Within r2SCAN+rVV10, dicobalt hexacarbonyl tert-butylacetylene adsorbed on amorphous SiO2 with 4.1 OH per nm² (coverage 0.69 per nm², intact) (remark: one small patch, and a learned potential made the glass; the surface is metastable, as it has a lower form) is found to have a surface distortion energy of 0.05 eV, a ΔE_def of the adsorbate of 0.09 eV, an interaction energy of adsorbate and substrate frozen in their adsorbed geometries of -1.17 eV and an adsorption energy contribution from nonlocal vdW correlation of -0.85 eV.